Computed values

When BF₃ on θ-TaN(0001) with a full NH layer in place of the next N layer (not dissociated, surface concentration 1.12E14 cm-2) is calculated with rev-vdW-DF2 (remark: an idealized termination; a bond of the surface opens), the shortest bond from adsorbate B to surface N is 1.54 Å.
We ran r²SCAN on Ru at the Σ5 symmetric tilt grain boundary on the (310) plane with [001] tilt axis in fcc Rh (X_Rh substitutional at the GB, distance to GB plane 2.9 Å, one X atom per 0.91 nm²) (remark: this method missed its lab check) and found that its E_seg vs. substitutional solute in bulk Rh (E_seg < 0: segregation favored) is 0.03 eV.
When a Zn atom (bonded to 4 O; 3.85 Å from the defect) at interstitial H (charge -1; as H on metal; nearest metals Ga at 1.7 Å, Ga at 1.8 Å, Ga at 2.5 Å, In at 2.8 Å and Ga at 3.2 Å) in a-InGaZnO₄ obtained at a quenching rate of 270 K ps⁻¹ is calculated with HSE06 on r2SCAN geometries (remark: such values missed their lab check; a learned potential made the glass; usually not the lowest form at this charge; includes a lasting rearrangement of the glass), the QCC C_Q for Zn-67 is -33.8 MHz.
We ran scalar-relativistic ωB97M-V on an isolated pair of neutral Mo and In atoms (lowest electronic state found, relative to the separate atoms) (remark: not checked against measurements) and found that its interaction energy at a separation of 0.8 Å is 586.2 eV, its interaction energy at a separation of 0.9 Å is 357.7 eV, its interaction energy at a separation of 1 Å is 227.8 eV, its interaction energy at a separation of 1.1 Å is 149.8 eV, its interaction energy at a separation of 1.2 Å is 100.4 eV and its interaction energy at a separation of 1.3 Å is 67.99 eV.
When the aqueous equilibrium [Cu(H2O)6]²⁺ + SO4²⁻ ⇌ [Cu(SO4)(H2O)5] + H2O (ligand, in any protonation state: sulfate) is calculated with ωB97M-V/C-PCM//B3LYP-D4 with no outer waters (remark: the same calculation in ωB97M-V/SMD missed its lab check), the decadic logarithm of the complexation constant at 25 °C is 18.3.
When gaseous SnOI (name: iodooxotin) is calculated with PBE0-D3(BJ)//ωB97X-D3(BJ) (remark: not checked against measurements), the vertical ionization energy is 9.37 eV, the adiabatic ionization energy (rearranged cation) is 7.70 eV and the adiabatic electron affinity (EA_a) is 3.18 eV.
When P replacing N at the 180° (213̄0) DW in wurtzite-phase AlN (array of kinks spaced 2.5 cells apart on an IDB*, wall moves as the kinks move, defect of charge 0, wall area 82 Å²/defect) is calculated with r2SCAN+rVV10 (remark: not checked against measurements; a deeper place may be missing), the energy of attraction between the defect and the domain wall (negative if they repel) is 0.058 eV.
When one H2 molecule in SiBCN glass (H atomic fraction 8%, model stoichiometry Si₂₈B₂₄N₅₄C₈H₁₀) (at rest in the lowest-energy site of one cell, centered 2.39 Å from the nearest atom of the pristine glass, shortest H–H contact 2.31 Å) is calculated with r2SCAN+rVV10 (remark: the glass is a bond-switching model; for the intact gas, which may also react with the glass), the molecular Bader charge is -0.01 e, the guest molecule bond length is 0.750 Å, the maximum displacement d_max of any glass atom is 0.02 Å and the distortion energy of the glass matrix is 0.00 eV.